Computed values

Cs2In2As2O (C2/m) was studied in r2SCAN, where its mean distance from Cs to its 2 nearest neighbours equals 3.259 Å.